When a Zn atom (bonded to 4 O at 1.89 to 2.03 Å) in amorphous InGaZnO4 with a low mass density of 5.53 g cm⁻³ (defect-free, quenched sample 1) is calculated with r²SCAN with semicore states (remark: such values missed their lab check; a learned potential made the glass), the ⁶⁷Zn quadrupolar coupling constant C_Q is 21.6 MHz.